According to r2SCAN+U, RhFeO3 (R3c, no. 161) has a ρ of 6.61 g/cm^3 and an energy relative to competing phases of 3 meV per atom.

According to r2SCAN+rVV10, Hf3P4 (C2/m) has a ρ of 8.63 g/cm^3, a cohesive energy per atom of 5.89 eV per atom and a density of states at the Fermi energy of 0.333 per eV per atom.

According to r2SCAN+rVV10, Hf4S5 (P63/mmc, no. 194) has a ρ of 8.76 g/cm^3, an energy relative to competing phases of 113 meV per atom, a cohesive energy per atom of 6.34 eV per atom and a density of states at the Fermi energy of 0.52 per eV per atom.

At the r2SCAN+rVV10 level, InZn4P5 (Pca21, no. 29) shows a ρ of 4.85 g/cm^3, an energy relative to competing phases of 87 meV per atom, a cohesive energy per atom of 2.92 eV per atom and a density of states at the Fermi energy of 0.11 per eV per atom.

According to r2SCAN meta-GGA, RuSr2IO6 (P-1, no. 2) has a ρ of 5.32 g/cm^3, an energy relative to competing phases of 56 meV per atom and a cohesive energy per atom of 4.65 eV per atom.

According to r2SCAN meta-GGA, AuAgSrGe (Pmm2, no. 25) has a ρ of 8.34 g/cm^3, an energy relative to competing phases of 13 meV per atom, a cohesive energy per atom of 3.54 eV per atom and a density of states at the Fermi energy of 0.36 per eV per atom.

At the r2SCAN+rVV10 level, AuSiTe (Pbcn, no. 60) (NSP calculation) shows a ρ of 7.86 g/cm^3 and a cohesive energy per atom of 3.83 eV per atom.

According to r2SCAN meta-GGA, GaAg2BO4 (Pc, no. 7) has a ρ of 6.61 g/cm^3, an energy relative to competing phases of 84 meV per atom and a cohesive energy per atom of 4.74 eV per atom.